Simulation summary

According to DFT-r2SCAN, a Zr4N(01-14) slab (P-3m1) has a specific surface energy of 1.82 J m⁻².
According to r²SCAN+U, MgNiO2 (P4/mmm) has a total magnetic moment per atom of 0.00 μB per atom.
At the DFT-HSE06 level, KSrAg2Te4 (I4mm) shows a total magnetic moment per atom of 0.00 μB per atom.
At the r²SCAN+rVV10 level, a Th2Zn2Te(01-18) slab (R-3m) shows a specific surface energy of 1.28 J m⁻².
According to DFT-r2SCAN, LiPdH (P4/mmm) has a total magnetic moment per atom of 0.00 μB per atom.
At the r²SCAN+rVV10 level, Mg2ZnTe3 (Imm2) (temperature: 300) shows a lattice thermal conductivity along the c axis at room temperature (BTE, r2SCAN) of 10.19 W/m-K.
According to DFT-r2SCAN, cassiterite (tin(IV) oxide) has a calculated Kane energy EP of the lowest direct interband transition of 0.00 eV.
According to AMSET without the carriers' screening of phonons (r²SCAN's bands fitted to HSE06's, with spin-orbit coupling), CsZnAuSe2 (Cmme) has an n-type carrier mobility at 900 K computed with AMSET of 8 cm²/(V s), an n-type PF_max at 900 K calculated with AMSET of 11.0 μW/(cm K²), a Seebeck coefficient calculated with AMSET at 900 K and an electron concentration of 10¹⁹ cm⁻³ of -455 uV/K, a peak n-type ZT at 900 K with an assumed lattice thermal conductivity of 0.63, an AMSET electron mobility along the second-best axis at 900 K of 8 cm²/(V s) and a 1/τ_POP (electrons, pure crystal, 900 K) of 461.8 per ps.
According to r²SCAN+U, Mg4VO5 (C2/m) (temperature: 300) has a relative weight of four-phonon processes in the scattering of heat-conducting phonons at room temperature (r2SCAN+U Boltzmann transport) of 6.3 % and a phonon mean free path at 50% cumulative lattice thermal conductivity at room temperature (BTE, r2SCAN+U) of 47.3 nm.
At the DFT-r2SCAN level, a CaAg3Ga2(11-21) slab (P6/mmm) shows a specific surface energy of 0.78 J m⁻².
Measurements on KCaF3 (Pnma) find a band gap of 10.86 eV. According to DFT-HSE06, KCaF3 (Pnma) has a calculated minimum direct band gap of 9.00 eV.
At the DFT-r2SCAN level, Cu6FeSnS8 (F-43m) shows a shear modulus of 24 GPa and a Young's modulus E of 66 GPa.
According to Meep, on r²SCAN, Fe4Co5 (I4/mmm) has an image contrast of the mask's dense lines of 95.1 % and a best focus (BF) difference between two pitches on the photomask of 12.6 nm.
In the lab, InP (F-43m) shows a work function of 4.65 eV ((100) face, cleaned and annealed surface, UV photoemission). According to DFT-r2SCAN, a rock salt indium monophosphide(100) slab (Fm-3m) has a work function Φ of 4.71 eV.
According to Boltzmann equation in r²SCAN+rVV10, with Be's mass set to 65.4, Zn3BeTe4 (I-42m) (temperature: 300, mass of: Be, mass: 65.4) has a relative coherence contribution to the lattice thermal conductivity at room temperature (BTE, r2SCAN, one element's mass changed) of 0.85 %, a four-phonon contribution to the total scattering rate of heat-carrying phonons at room temperature with one element's mass modified (BTE, r2SCAN) of 15.0 %, a mean free path above which phonons carry half of the heat at room temperature (Boltzmann transport equation, r²SCAN, altered mass for one element) of 256.9 nm, a κph,a (300 K, r2SCAN BTE, modified mass for one atomic species) of 16.01 W/m-K, a b-direction κph at room temperature from the Peierls–Boltzmann equation at the r²SCAN level, with one element assigned a different atomic mass of 16.01 W/m-K and a phonon thermal conductivity in the c direction at room temperature from the BTE with r2SCAN force constants and one element assigned a different mass of 15.18 W/m-K.
At the DFT-HSE06 level, Ag2HgSnTeSe3 (Cm) shows a calculated minimum direct band gap of 0.31 eV, a density of 6.29 g/cm^3 and an E_hull (compound itself excluded from the hull) of 8 meV per atom.